DFT results

With r²SCAN+rVV10, we obtain for the cesium lithium thallium antimonide CsLiTlSb (space group R3m) an energy offset between the first and second valence bands of 0.49 eV.

Calculations on Sr2Pt4AuSn3 intermetallic (space group P-4m2) with r²SCAN yield a ρλ along the worst axis of 28.4 ×10⁻¹⁶ Ω m².

With r²SCAN, we obtain for Ti6FePd intermetallic (space group C2/m) a C46 of -15.8 GPa.

Calculations on Al5P3Se3 (space group Pmm2) with HSE06 yield a computed electronic band gap of 1.67 eV.

With r²SCAN, we obtain for zinc metatitanate (space group R-3c) a r2SCAN band gap without spin-orbit coupling of 2.77 eV. In the lab, ZnTiO3 (R-3) shows a band gap of 3.06 eV.

With r²SCAN+rVV10, we obtain for the barium magnesium platinum antimonide Ba2MgPt3Sb4 (space group P-4m2) a mean Ba Bader volume of 25.8 Å^3, a mean Mg Bader volume of 6.9 Å^3, a mean Pt Bader volume of 26.5 Å^3 and a mean Sb Bader volume of 27.4 Å^3.

Calculations on KNd(NH2)4 (space group C2/c) with r²SCAN yield an electron density-of-states effective mass of 0.48 mₑ, a Nc at 300 K of 8.4e+18 cm^-3, an energy of the next conduction band above the lowest one of 1.11 eV, an effective mass of a hole (m*h) of 5.5 mₑ, a mh* (DOS) of 5.0 mₑ and a 300 K effective density of valence-band states NV of 2.8e+20 cm^-3.

With r²SCAN+U, we obtain for the calcium manganese niobium oxide Ca2MnNbO6 (space group P21/m) an energy above the ground-state hull of 14 meV per atom and a crystallographic density Dx of 4.57 g/cm^3.